defect complex of an oxygen vacancy and an added fluorine atom near the a-Al₂O₃/a-InGaZnO₄ heterointerface, at a depth of 0.7 Å in amorphous InGaZnO₄ from interface 2 by DFT-HSE06 (remark: one site in one model; a lower structure may be missing; not checked against measurements) => binding energy relative to interstitial F 6.3 Å into amorphous InGaZnO₄, bound positive, Fermi level at the amorphous InGaZnO₄ valence band edge 2.30 eV